Computed values

Crystal	Symmetry	Case	Method	Remark	Result
V2AlC	P63/mmc	Ge migration by the interstitial mechanism	r2SCAN	-	magnetic moment of Ge (in the lowest state) 0 μB; relaxation volume (in the lowest state) 15.5 Å³; shortest Ge-Al distance (in the lowest state) 2.25 Å; shortest Ge-V distance (in the lowest state) 2.67 Å
perovskite BaZrO3 with 2 Gd substituting for Ba and 1 Ba vacancy per 8 formula units	-	most stable configuration found, relaxed to zero stress, Pmm2, apc ≤ bpc ≤ cpc, single-domain at 0 K, fixed strain	r²SCAN+rVV10 with PBEsol's Born charges and ε∞	not checked against measurements; the cell is polar, so this may be a frozen ferroelectric's response	permittivity between fields of ±1 MV/cm (along c) 32.9; polarization induced by 1 MV/cm (along c) 2.82 μC/cm²; energy density stored at 1 MV/cm (along c) 1.41 J/cm³
individual Mn adatom at the Pt(111) B-step with triangular microfacets	-	-	transition-state theory on r²SCAN+rVV10 with PBEsol's prefactor	this method missed its lab check on barriers; the slab's magnetism may be an artefact	rate per path of hopping on the terrace (25 °C) 3.7e+09 s⁻¹; rate per path of hopping on the terrace (100 °C) 1.4e+10 s⁻¹; rate per path of hopping on the terrace (250 °C) 6.1e+10 s⁻¹
rhombohedral LaAlO3	R-3c	N on O's site next to N on O's site, charge +4, C1 symmetry, local vibrational mode: the only one, mainly a stretch of N-N	PBEsol at r²SCAN's lattice	its lab check passed, but had no case like this; the structure may be metastable in r2SCAN	harmonic wavenumber 2154 cm-1
In2O3 with an amorphous structure	-	O atom (neighbours In at 2.11 Å (which has 5 O), In at 2.18 Å (5 O), In at 2.27 Å (6 O), In at 2.27 Å (6 O); 2.71 Å from the defect) at an O vacancy (charge 0; the missing O was bonded to 4 In; nearest metals In at 2.0 Å, In at 2.1 Å, In at 2.3 Å, In at 2.8 Å and In at 3.4 Å)	HSE06 on r²SCAN geometries	such values missed their lab check; a learned potential made the glass; the structure isn't a minimum in HSE06; it may ionize in a larger cell; the sign means little, as η is near 1	quadrupole coupling C_Q of ¹⁷O -1.90 MHz; field-gradient asymmetry η 0.89
As dangling-bond centre with one As, one Ga and one In neighbour near the interface of Al2O3 and As-terminated In0.5Ga0.5As(001)	-	1.4 Å into the In0.5Ga0.5As from interface 2, the lower As-terminated (001) face of In0.5Ga0.5As against Al2O3, total charge 0, reaction: among the atoms of As-H + HF, a step that breaks As-H, As-H and Al-F and forms As-F and H-H	HISS	one path at one site in one model; an end point may not be fully relaxed; not checked against measurements	energy of the initial state relative to the neutral passivated site alone and HF in the gas -1.63 eV
the reaction SiCl2N(CH3)2* → SiClN(CH3)2* + Cl* on Si-terminated Mo5Si3(110)	-	-	harmonic transition-state theory on r²SCAN+rVV10//rev-vdW-DF2	the same calculation in rev-vdW-DF2 missed its lab check on barriers	log10 of the forward rate constant in s⁻¹ (200 °C) 7.8; log10 of the forward rate constant in s⁻¹ (300 °C) 8.8; log10 of the forward rate constant in s⁻¹ (400 °C) 9.4; log10 of the backward rate constant in s⁻¹ (300 °C, per site at unit coverages) 2.4
F-43m phase of AlSb with Be-for-Al substitution at 6.25% of the Al positions (doping level 1.1×10²¹ cm⁻³)	-	regular array of uncharged dopant atoms, r2SCAN+rVV10-optimized cell of the undoped host, spin-orbit effects omitted	TASK on r²SCAN geometries	not checked against measurements	energy of the conduction valley at L relative to the band edge (undoped host) 0.373 eV; change on doping in the energy of the conduction valley at L relative to the band edge -0.015 eV; energy of the conduction valley at Γ relative to the band edge (undoped host) 0.956 eV; change on doping in the energy of the conduction valley at Γ relative to the band edge -0.038 eV
Si0.5Ge0.5(100), with OH on each dimer's Si and H on its Ge, on alternate sides of the row	-	C atom (in C4F6; bonded to 2 F and C) of reacted hexafluorobutadiene (inserted into a surface Ge-Si bond), coverage 0.82 per nm²	PBEsol ΔSCF on r²SCAN+rVV10 geometries	not checked against measurements; one random arrangement of the alloy; other products may be lower; less sure, as electrons probably drifted into a level that the hole pulls down	core-level C 1s binding-energy shift (relative to C bonded to 2 F and C in gaseous C4F6) -2.16 eV
ordered Hf0.5Zr0.5O2	Pc, no. 7	La-on-Hf substitution, net magnetization 2 μB (q = +1), 1 μB (q = 0)	HISS	the same atoms are lower as another defect; such values missed their lab check	vertical emission energy if radiative (electron capture at charge +1) 3.96 eV
reaction Ni(dmap)2* → Ni(CH3N(CH3)CH2C(CH3)O)(dmap)* + H* on Ni/Si-terminated NiSi(111) precovered with 7.8 Ni per nm²	-	1.54 nm² cell, dmap: 1-dimethylamino-2-propoxide	r²SCAN+rVV10//rev-vdW-DF2	the same calculation in rev-vdW-DF2 missed its lab check on clean surfaces' barriers; the barrier may be too high, as the path starts above the reactants' lowest state; the clean surface was searched harder than the layer; it binds differently on the clean surface	energy of the transition state less that on the clean surface, both relative to the gas 0.64 eV
amorphous Ga-Zn oxide (Ga:Zn = 1:5)	-	Zn atom (bonded to 3 O and 1 H; to 4 O without the defect; 1.86 Å from the defect) at an O vacancy holding two H (charge +2; as one H on metal and a hydroxyl; the missing O was bonded to 1 Ga and 3 Zn; nearest metals Ga at 1.8 Å, Zn at 1.9 Å, Zn at 2.5 Å, Ga at 3.2 Å and Zn at 3.2 Å)	HSE06 on r²SCAN geometries	such values missed their lab check; a learned potential made the glass	quadrupole coupling C_Q of ⁶⁷Zn -37.2 MHz
m-HfO2(-111) fluorinated to 18.3 F atoms/nm²	-	one impact of a neutral 25 eV He atom, incidence ⊥ surface, F 1.14 Å off the incident axis at height 1.0 Å, Hf 1.30 Å off it at depth 0.5 Å, slab T = 0 K, depth from the top host atom (+ below, − above)	r²SCAN molecular dynamics	the total energy wasn't well conserved; one trajectory, not a mean	kinetic energy of the slab (at 312.8 fs) 4.85 eV
RuO2	P4_2/mnm, no. 136	migration of the B interstitial	r2SCAN	not checked against measurements; run without spin, though r2SCAN would give the crystal moments	migration barrier for diffusion in three dimensions (without zero-point energy) 2.54 eV; migration barrier for diffusion in three dimensions (with zero-point energy) 2.49 eV
chlorine loss from adsorbed CH3Cl (CH3Cl* → CH3* + Cl*) on the Mo/Si-terminated (110) slab of tetragonal MoSi2	-	-	r²SCAN+rVV10//rev-vdW-DF2	not checked against measurements	reaction energy (each species adsorbed separately) -1.19 eV
the reaction Cu(hfac)(vtms)* → Cu(vtms)* + hfac* on Al-terminated θ-CuAl2(001) precovered with 5.5 C2H5 per nm²	-	1.83 nm² cell, hfac: hexafluoroacetylacetonate, vtms: vinyltrimethylsilane, SiC5H12	r²SCAN+rVV10//rev-vdW-DF2	the same calculation in rev-vdW-DF2 missed its lab check on clean surfaces' barriers; the surface itself rearranges; it may split as it lands; the layer rearranges into a higher form than its reference, and a lower one may exist; no saddle was found on the path	energy of the proposed path's top above the adsorbed reactant 0.65 eV